Calculated properties

transition-state theory on r2SCAN+rVV10 gives MoCl5 adsorbed on a full inhibitor layer of 2,2,6,6-tetramethyl-3,5-heptanedione (enol) (bound by Hthd + OH* → C11H19O2* + H2O; 1.4 per nm²), less one molecule per cell, on amorphous SiO$_{2}$ with 4.1×10¹⁴ OH/cm² (surface cell area 1.45 nm²) (remark: not checked against measurements; one patch of a glass that a learned potential made; the slab has a lower form; with estimated vibrations) an Arrhenius activation energy for molecular desorption (400 °C) of 1.21 eV, a log10 of the pre-exponential factor for molecular desorption in s⁻¹ at 400 °C of 17.6, a log10 k$_{des}$ (k$_{des}$ in s⁻¹) for desorption of the intact molecule at 250 °C of 5.9, a log10 k$_{des}$ (k$_{des}$ in s⁻¹) for desorption of the intact molecule at 400 °C of 8.5 and a log10 k$_{des}$ (k$_{des}$ in s⁻¹) for desorption of the intact molecule at 550 °C of 10.2.
transition-state theory on HSE06-D3(BJ)//r2SCAN+rVV10 predicts that aniline adsorbed on a-Si$_{3}$N$_{4}$ with 4.3 F/nm² and 4.3 NH/nm² (surface cell area 1.16 nm²) (remark: not checked against measurements; one patch of a glass that a learned potential made; the slab has a lower form) has an Arrhenius activation energy for molecular desorption (250 °C) of 0.88 eV, a log10 k$_{des}$ (k$_{des}$ in s⁻¹) for desorption of the intact molecule at 150 °C of 7.9, a log10 k$_{des}$ (k$_{des}$ in s⁻¹) for desorption of the intact molecule at 250 °C of 9.9, a log10 k$_{des}$ (k$_{des}$ in s⁻¹) for desorption of the intact molecule at 350 °C of 11.2 and a log10 k$_{des}$ (k$_{des}$ in s⁻¹) for desorption of the intact molecule at 450 °C of 12.2.